With r²SCAN, we obtain for Sc5ZrIn2 (space group Pbam) a zz component of the Zr electric-field-gradient tensor in its principal axis system of -2.95 ×10²¹ V/m², a ηQ(Zr) of 0.54, an unsigned quadrupole coupling constant (QCC) of Zr of 12.6 MHz, a highest-frequency Zr NQR line of 3.58 MHz, a zz component of the In electric-field-gradient tensor in its principal axis system of 0.83 ×10²¹ V/m² and a ηQ(In) of 0.03.

Calculations on Sc4V2O9 (space group P-3c1) with r²SCAN+U yield a zz component of the V electric-field-gradient tensor in its principal axis system of 8.28 ×10²¹ V/m², a ηQ(V) of 0.02, an unsigned quadrupole coupling constant (QCC) of V of 10.4 MHz and a highest-frequency V NQR line of 2.23 MHz.

Calculations on C4H4CuN3O3 (space group No. 62) with r²SCAN+rVV10 yield a zz component of the Cu electric-field-gradient tensor in its principal axis system of -6.17 ×10²¹ V/m², a ηQ(Cu) of 0.73, an unsigned quadrupole coupling constant (QCC) of Cu of 32.8 MHz and a highest-frequency Cu NQR line of 17.8 MHz.

Calculations on CsMnI2Cl (space group P4/mmm) with r²SCAN+U+rVV10 yield a zz component of the Cl electric-field-gradient tensor in its principal axis system of 12.6 ×10²¹ V/m², a ηQ(Cl) of 0.00, an unsigned quadrupole coupling constant (QCC) of Cl of 24.9 MHz and a highest-frequency Cl NQR line of 12.5 MHz.

Calculations on SiS2 (space group Pna21) with r²SCAN yield a zz component of the Si electric-field-gradient tensor in its principal axis system of -0.70 ×10²¹ V/m² and a ηQ(Si) of 0.58.

With r²SCAN+U, we obtain for KCoP3O9 (space group P-6c2) a zz component of the K electric-field-gradient tensor in its principal axis system of 2.68 ×10²¹ V/m², a ηQ(K) of 0.00, an unsigned quadrupole coupling constant (QCC) of K of 3.90 MHz, a highest-frequency K NQR line of 1.95 MHz, a zz component of the Co electric-field-gradient tensor in its principal axis system of 9.26 ×10²¹ V/m² and a ηQ(Co) of 0.00.

With r²SCAN+U, we obtain for cubic perovskite potassium manganese chloride a zz component of the K electric-field-gradient tensor in its principal axis system of 0.00 ×10²¹ V/m², a zz component of the Mn electric-field-gradient tensor in its principal axis system of 0.00 ×10²¹ V/m², a zz component of the Cl electric-field-gradient tensor in its principal axis system of 9.46 ×10²¹ V/m², a ηQ(Cl) of 0.00, an unsigned quadrupole coupling constant (QCC) of Cl of 18.7 MHz and a highest-frequency Cl NQR line of 9.34 MHz.

Calculations on Bi4 La5 S1 (space group No. 71) with r²SCAN+rVV10 yield a zz component of the S electric-field-gradient tensor in its principal axis system of -1.52 ×10²¹ V/m², a ηQ(S) of 0.55, an unsigned quadrupole coupling constant (QCC) of S of 2.55 MHz and a highest-frequency S NQR line of 1.34 MHz.

Calculations on Ga4 Mg1 Yb1 (space group No. 187) with r²SCAN yield a zz component of the Mg electric-field-gradient tensor in its principal axis system of -0.39 ×10²¹ V/m², a ηQ(Mg) of 0.00, an unsigned quadrupole coupling constant (QCC) of Mg of 1.87 MHz and a highest-frequency Mg NQR line of 0.560 MHz.

With r²SCAN, we obtain for Am1 Na1 O2 (space group No. 141) a zz component of the Na electric-field-gradient tensor in its principal axis system of 2.05 ×10²¹ V/m², a ηQ(Na) of 0.00, an unsigned quadrupole coupling constant (QCC) of Na of 5.15 MHz, a highest-frequency Na NQR line of 2.57 MHz, a zz component of the O electric-field-gradient tensor in its principal axis system of 0.53 ×10²¹ V/m² and a ηQ(O) of 0.46.

With r²SCAN+U, we obtain for barium hexafluoronickelate(IV) (BaNiF6) (space group No. 166) a zz component of the Ba electric-field-gradient tensor in its principal axis system of 9.88 ×10²¹ V/m², a ηQ(Ba) of 0.00, an unsigned quadrupole coupling constant (QCC) of Ba of 56.4 MHz, a highest-frequency Ba NQR line of 28.2 MHz, a zz component of the Ni electric-field-gradient tensor in its principal axis system of 0.183 ×10²¹ V/m² and a ηQ(Ni) of 0.00.

Calculations on AgSbOSe (space group P4/nmm) with r²SCAN yield a zz component of the Ag electric-field-gradient tensor in its principal axis system of -1.82 ×10²¹ V/m², a ηQ(Ag) of 0.00, a zz component of the Sb electric-field-gradient tensor in its principal axis system of -6.04 ×10²¹ V/m², a ηQ(Sb) of 0.00, an unsigned quadrupole coupling constant (QCC) of Sb of 79.2 MHz and a highest-frequency Sb NQR line of 23.8 MHz.

With r²SCAN, we obtain for Gd1 Li1 Se2 (space group No. 166) a zz component of the Li electric-field-gradient tensor in its principal axis system of 0.013 ×10²¹ V/m², a ηQ(Li) of 0.00, an unsigned quadrupole coupling constant (QCC) of Li of 0.012 MHz, a highest-frequency Li NQR line of 0.006 MHz, a zz component of the Gd electric-field-gradient tensor in its principal axis system of 1.50 ×10²¹ V/m² and a ηQ(Gd) of 0.02.

With r²SCAN, we obtain for MnCoGa2 (space group P4/mmm) a zz component of the Mn electric-field-gradient tensor in its principal axis system of 4.31 ×10²¹ V/m², a ηQ(Mn) of 0.00, an unsigned quadrupole coupling constant (QCC) of Mn of 34.4 MHz, a highest-frequency Mn NQR line of 10.3 MHz, a zz component of the Co electric-field-gradient tensor in its principal axis system of 8.00 ×10²¹ V/m² and a ηQ(Co) of 0.00.

With r²SCAN, we obtain for Cu2 Pd1 Sr2 (space group No. 12) a zz component of the Pd electric-field-gradient tensor in its principal axis system of 6.05 ×10²¹ V/m², a ηQ(Pd) of 0.32, an unsigned quadrupole coupling constant (QCC) of Pd of 96.6 MHz and a highest-frequency Pd NQR line of 28.4 MHz.

Calculations on Al1 Nb4 Ta1 (space group No. 12) with r²SCAN yield a zz component of the Ta electric-field-gradient tensor in its principal axis system of 6.41 ×10²¹ V/m², a ηQ(Ta) of 0.78, an unsigned quadrupole coupling constant (QCC) of Ta of 491 MHz, a highest-frequency Ta NQR line of 98.4 MHz, a zz component of the Al electric-field-gradient tensor in its principal axis system of -0.73 ×10²¹ V/m² and a ηQ(Al) of 0.48.

Calculations on Rb3 Sb2 Tl1 (space group No. 72) with r²SCAN+rVV10 yield a zz component of the Tl electric-field-gradient tensor in its principal axis system of -1.31 ×10²¹ V/m², a ηQ(Tl) of 0.69, a zz component of the Sb electric-field-gradient tensor in its principal axis system of -31.8 ×10²¹ V/m², a ηQ(Sb) of 0.23, an unsigned quadrupole coupling constant (QCC) of Sb of 418 MHz and a highest-frequency Sb NQR line of 124 MHz.

Calculations on Bi1 La4 Si1 Te2 (space group No. 10) with r²SCAN+rVV10 yield a zz component of the Si electric-field-gradient tensor in its principal axis system of 0.39 ×10²¹ V/m², a ηQ(Si) of 0.11, a zz component of the Bi electric-field-gradient tensor in its principal axis system of 4.87 ×10²¹ V/m², a ηQ(Bi) of 0.63, an unsigned quadrupole coupling constant (QCC) of Bi of 49.6 MHz and a highest-frequency Bi NQR line of 8.01 MHz.

Calculations on BaNiCuAs2 (space group I-4m2) with r²SCAN yield a zz component of the Ba electric-field-gradient tensor in its principal axis system of -2.50 ×10²¹ V/m², a ηQ(Ba) of 0.00, an unsigned quadrupole coupling constant (QCC) of Ba of 14.3 MHz, a highest-frequency Ba NQR line of 7.13 MHz, a zz component of the Ni electric-field-gradient tensor in its principal axis system of 0.98 ×10²¹ V/m² and a ηQ(Ni) of 0.00.

With r²SCAN, we obtain for Ag1 Co1 Zr4 (space group No. 123) a zz component of the Co electric-field-gradient tensor in its principal axis system of -1.79 ×10²¹ V/m², a ηQ(Co) of 0.00, an unsigned quadrupole coupling constant (QCC) of Co of 18.1 MHz, a highest-frequency Co NQR line of 3.89 MHz, a zz component of the Ag electric-field-gradient tensor in its principal axis system of -4.70 ×10²¹ V/m² and a ηQ(Ag) of 0.00.

Calculations on Nb4SiC3 MAX phase with r²SCAN yield a zz component of the Si electric-field-gradient tensor in its principal axis system of -5.76 ×10²¹ V/m² and a ηQ(Si) of 0.00.

With r²SCAN, we obtain for rhodium silicide (RhSi) (space group No. 62) a zz component of the Rh electric-field-gradient tensor in its principal axis system of 6.12 ×10²¹ V/m², a ηQ(Rh) of 0.67, a zz component of the Si electric-field-gradient tensor in its principal axis system of -3.36 ×10²¹ V/m² and a ηQ(Si) of 0.58.

With r²SCAN, we obtain for Ga3 In1 O6 (space group No. 2) a zz component of the In electric-field-gradient tensor in its principal axis system of 6.02 ×10²¹ V/m², a ηQ(In) of 0.98, an unsigned quadrupole coupling constant (QCC) of In of 112 MHz and a highest-frequency In NQR line of 17.2 MHz.

Calculations on Br2 Cl4 Rb2 Se1 (space group No. 139) with r²SCAN+rVV10 yield a zz component of the Rb electric-field-gradient tensor in its principal axis system of 0.50 ×10²¹ V/m², a ηQ(Rb) of 0.00, an unsigned quadrupole coupling constant (QCC) of Rb of 1.62 MHz, a highest-frequency Rb NQR line of 0.810 MHz, a zz component of the Se electric-field-gradient tensor in its principal axis system of -8.24 ×10²¹ V/m² and a ηQ(Se) of 0.00.